First-principles data

rev-vdW-DF2 predicts that the step in which adsorbed Al(C₂H₅)₂ and adsorbed RuCl₄ react to give adsorbed Al(C₂H₅)₂Cl and adsorbed RuCl₃ on Al/Ru-terminated RuAl(110) (remark: this method puts whole depositions too far uphill) has a surface reaction energy ΔE, each adsorbate in its own cell of 0.17 eV.
r2SCAN+rVV10//rev-vdW-DF2 gives the decomposition of CH₃CH₂I* into C₂H₅* and I* over Ru(0001) with MeCp preadsorbed at 1.9 × 10¹⁴ cm⁻² (periodic surface cell of 1.59 square nanometres) (remark: not checked against measurements) a surface reaction energy ΔE, each adsorbate in its own cell of -1.88 eV.
r2SCAN+rVV10//rev-vdW-DF2 gives the step from cyclo[CH(O)CH₂CH₂CHCHCH₂CH₂CH]* and O* (initial state) to cyclo[CCH(O)CH₂CH₂CHCHCH₂CH₂]* and OH* (final state) on the Rh(100) facet (remark: not checked against measurements) a surface reaction energy ΔE, each adsorbate in its own cell of -0.69 eV.
optB88-vdW//rev-vdW-DF2 predicts that the Al(CH₃)₂Cl–F bond-breaking step Al(CH₃)₂ClF* → Al(CH₃)₂Cl* + F* on Al-terminated D023-ZrAl₃(110) (remark: this method puts whole depositions too far uphill) has a surface reaction energy ΔE, each adsorbate in its own cell of 0.27 eV.